Calculated properties

Compound; Space group; Case; Theory; Result
SnGeSi2O8; Pm; -; HSE06@PBE; theoretical band-gap energy 3.93 eV
theta-Al2O3; C2/m; biaxially strained by -2% in the (001) plane; rigid-ion Morse (force field); "strain energy Es 6.291 meV/atom; mean biaxial stress (tension positive) -5.213 GPa"
Fe2PtPd; Pmmm; -; DFT (PBE); net spin moment 1.64 μ_B/atom
CdZn2SeTe2; Cm; +1.2% biaxial strain in the (010) plane; vdW-DF2; me* 0.05 m_e